With r2SCAN meta-GGA, we obtain for CaBiAlTiO6 [R3] a net magnetization of 0.00 Bohr magnetons per atom.

Calculations on SrCe2O4 (strontium cerium oxide) [I-42d] with r2SCAN meta-GGA yield a volume of 14.9 Å^3/atom.

With r2SCAN meta-GGA, we obtain for the (010) surface plane of LiCaLaWO6 [Pc] an E_surf of 0.85 J/m².

With r2SCANh, we obtain for InSiO3 [C2/c] a calculated E_gap of 3.62 eV.

With r2SCAN+rVV10, we obtain for CsB2C4N [C2/c] a compression modulus of 100 GPa.

Calculations on the (110) surface plane of RhBi4 intermetallic [Fddd] with r2SCAN+rVV10 yield an E_vac − EF of 3.82 eV.

Calculations on interstitial H in wurtzite-derived beryllium silicon nitride with BEEF-vdW (remark: in a cell of 32 atoms) yield a H binding energy (one added atom) of -3.60 eV and a lattice volume expansion due to a single hydrogen interstitial of 2.6 Å³.

With r2SCAN meta-GGA, we obtain for the (10-10) surface plane of KPt5 intermetallic [P6/mmm] (another cut) an E_surf of 1.24 J/m².